DFT results

| Formula | Case | Functional | Remark | Net Ir growth per cycle (100 °C) [atoms/nm²] | Net Ir growth per cycle (200 °C) [atoms/nm²] |
|---|---|---|---|---|---|
| thermally activated ALD of Ir on the (111) face of iridium by dosing Ir(EtCp)(1,3-cyclohexadiene), then O₃ and finally H₂ in each cycle | doses: 10 Pa for 2 s then 100 Pa for 10 s then 100 Pa for 10 s, with 5 s purges, chd: 1,3-cyclohexadiene | a mean-field microkinetic model on rev-vdW-DF2 (worse than guessing on published processes) | this model missed its lab check; the model has no sink for the precursor's carbon, so any that stays limits growth; no growth of Ir; that may be false, as this functional puts deposition too far uphill | 0.00 | 0.0050 |